RbPd2Sb2 (space group C2/m) | r2SCAN meta-GGA | density: 6.27 g/cm³ | energy above competing phases: -19 meV/atom | cohesive energy: 3.35 eV/atom | states at Fermi level: 0.28 per eV per atom
PaCoGa2 (space group Cmcm) | r2SCAN meta-GGA | density: 10.64 g/cm³ | energy above competing phases: 139 meV/atom | cohesive energy: 4.58 eV/atom | states at Fermi level: 0.29 per eV per atom
NaLi2TlCl6 (space group C2/m) | r2SCAN+rVV10 | density: 3.34 g/cm³ | energy above competing phases: 30 meV/atom | cohesive energy: 3.09 eV/atom
In2(NO2)Cl5 (space group Amm2) | rev-vdW-DF2 | density: 3.21 g/cm³